Simulation summary

| crystal | space group | system | method | mean separation ⟨d⟩ between platinum and its 6 closest neighbors [Å] |
|---|---|---|---|---|
| Co2NiPtSi4 | Pmm2 | 2:2 superlattice | GGA-PBEsol | 2.451 |
| Ru2Pt2GeSi3 | Pm | - | GGA-PBE | 2.562 |
| Pt2S2SeTe | Pm | - | GGA-PBEsol | 2.505 |